Simulation summary

Formula; Space group; Case; Theory; Remark; Defect formation energy [eV]
TaPdCu4; F-43m; neutral Cu vacancy, 24-atom cell, from the pure elements; r2SCAN+SOC; -; 0.95
Cd3ZnSn2O8; Pm; neutral Sn vacancy (site 2 of 2), 28-atom cell, from the pure elements; MACE-MPA-0+D3(BJ) (machine-learned potential); -; 10.79
Pb3SnSe2Te2; R3m; neutral Te-on-Se antisite (next to 6 Pb), 32-atom cell, from the pure elements; LAK; doubtful: it includes the strain energy of another functional's geometry; 0.75
indium chromium sulfide (InCrS3); -; neutral chromium-on-indium antisite defect in a sheet, 20 atoms per supercell, pure elements as reference; PBEsol; doubtful: this method may have relaxed the cell to another structure than the given one; -0.09
Hg2NbF6; P-31m; neutral F vacancy, 27-atom cell, from the pure elements; HSE06; doubtful: it includes the strain energy of another functional's geometry; 2.54
hexagonal zirconium antimonide (Zr5Sb3); P6_3/mcm; neutral interstitial zirconium, 32-site supercell, μ_Zr at the Zr-rich limit; r2SCAN-L; doubtful: it includes the strain energy of another functional's geometry; 1.34
tetragonal molybdenum chromium platinum nitride (Mo2CrPtN); P4/mmm; neutral missing nitrogen atom, 30 atoms per supercell, pure elements as reference; PBEsol; -; 1.60
rhombohedral Sc4C2F; R-3m; neutral interstitial fluorine, 28 atoms per supercell, pure elements as reference; HSE06; doubtful: it includes the strain energy of another functional's geometry; -7.03
tetragonal ytterbium nickel silicide (YbNi2Si2); I4/mmm; neutral missing ytterbium atom, 25 atoms per supercell, pure elements as reference; PBEsol; -; 4.19
cubic platinum gallium germanide (PtGaGe); F-43m; neutral missing gallium atom, 24 atoms per supercell, pure elements as reference; HSE06; doubtful: it includes the strain energy of another functional's geometry; 1.88
tetragonal Hf2FeIr2CoGa2; P-4m2; neutral gallium-on-iron antisite defect, 32 atoms per supercell, pure elements as reference; MACE-MPA-0 (machine-learned potential); -; 0.57
Cu5SnAs; P4/mmm; neutral As vacancy, 28-atom cell, from the pure elements; HSE06; doubtful: it includes the strain energy of another functional's geometry; 1.42